Calculated properties

Within HSE06, Bi$_{2}$ZnF$_{8}$ (C2/m, monoclinic) is found to have a calculated least direct gap of 6.24 eV, a calculated band gap with spin-orbit coupling of 5.30 eV and a calculated least direct gap with spin-orbit coupling of 5.43 eV.
Within r2SCAN+rVV10, BaCaMnTe3 (Cmcm) is found to have a hole mass (along b) of 1.1 m_e, a hole mass (along c) of 2.5 m_e and a hole mass (along a) of 2.7 m_e.
Within HSE06, C$_{18}$H$_{14}$AuCl$_{2}$PS (P$\bar{1}$, triclinic) is found to have a calculated least direct gap of 3.56 eV, a calculated band gap with spin-orbit coupling of 3.57 eV and a calculated least direct gap with spin-orbit coupling of 3.59 eV.
Tb$_{2}$Ru$_{3}$Ge$_{5}$ (Ibam, orthorhombic) was studied in r2SCAN, where its volume equals 18 Å³ per atom.
Within r2SCAN+U+rVV10, NaLiFeI$_{5}$ (C2/c, monoclinic) is found to have a field gradient Vzz (Na) of -0.93 ×10²¹ V/m², a field gradient's asymmetry (Na) of 0.63, a quadrupole coupling size (Na) of 2.34 MHz, a highest NQR line (Na) of 1.24 MHz, a field gradient Vzz (Li) of -0.168 ×10²¹ V/m² and a field gradient's asymmetry (Li) of 0.19.
Within r2SCAN+rVV10 shifted to the HSE06 gap, C$_{10}$H$_{11}$N$_{3}$O$_{2}$S (Cc, monoclinic) is found to have a refractive index at long wavelengths of 1.77, an electronic permittivity of 3.14, a refractive index at 589 nm of 1.82, a birefringence at long wavelengths of 0.299, a birefringence at 589 nm of 0.344 and a Abbe number of 22.
Within r2SCAN+U, MgFe$_{2}$O$_{5}$ (Cmcm, orthorhombic) is found to have an elastic constant (C44) of 78.2 GPa, an elastic constant (C55) of 74.7 GPa and an elastic constant (C66) of 42.2 GPa.
Within r2SCAN, LaAg$_{2}$Sn$_{2}$ (C2/m, monoclinic) is found to have a field gradient Vzz (La) of 1.35 ×10²¹ V/m², a field gradient's asymmetry (La) of 0.12, a quadrupole coupling size (La) of 6.71 MHz and a highest NQR line (La) of 1.44 MHz.
When Si (cubic, Fd-3m) is measured, the density is 2.33 g/cm³ (298 K). When Si (diamond structure, Fd-3m) is measured, the cohesive energy is 4.63 eV per atom. Within r2SCAN, Si (C2/m) is found to have an energy above hull of 99 meV/atom, a cohesive energy of 4.57 eV/atom and a density of 2.16 g/cm³.
LiRu2(P2O7)2 (P-1) was studied in r2SCAN, where its mean Bader basin volume (Li) equals 4.6 Å³, its mean Bader basin volume (Ru) equals 11.2 Å³, its mean Bader basin volume (P) equals 2.8 Å³ and its mean Bader basin volume (O) equals 15.3 Å³.
KScH2As2O8 (C2/c) was studied in r2SCAN, where its formation energy equals -1.9 eV per atom.
SrMnCl5 (C2/c) was studied in r2SCAN+U+rVV10, where its net magnetic moment equals 0.0 μB per atom.
CuInAl (P4/nmm, tetragonal) was studied in r2SCAN (remark: metallic, and in good metals electrons carry most of the heat), where its bulk over shear modulus equals 1.82, its longitudinal sound speed equals 4.90 km/s, its transverse sound speed equals 2.76 km/s, its mean sound speed equals 3.07 km/s, its Debye temperature equals 348 K and its minimum lattice thermal conductivity equals 0.84 W/(m K).
C$_{7}$H$_{6}$N$_{4}$O$_{2}$ (P2$_{1}$/c, monoclinic) was studied in r2SCAN+rVV10, where its electron mass (along a) equals 0.96 m_e, its electron mass (along b) equals 2.0 m_e and its electron mass (normal to the ab plane) equals 7.9 m_e.
Within r2SCAN, KEr2CuS4 (Cmcm) is found to have an electron mass (along a) of 0.30 m_e, an electron mass (along b) of 0.99 m_e and an electron mass (along c) of 2.8 m_e.
Y$_{2}$MgGa$_{2}$ (P4/mbm, tetragonal) was studied in r2SCAN, where its reflectance (450 nm) equals 46 %, its reflectance (550 nm) equals 48 %, its reflectance (633 nm) equals 44 % and its reflectance (650 nm) equals 43 %.